Simulation summary

rock-salt MgO, -2% uniaxial strain along [001]; optPBE-vdW; total energy per atom referenced to zero strain 3.263 meV atom⁻¹; uniaxial stress (tension positive) -5.457 GPa
F6 Ge1 Sr1 [Fm-3m, No. 225], +2.4% biaxial strain in the (111) plane, other dimensions held; r²SCAN; total energy per atom referenced to zero strain 7.183 meV atom⁻¹; average in-plane normal stress (+ tensile, − compressive) 2.434 GPa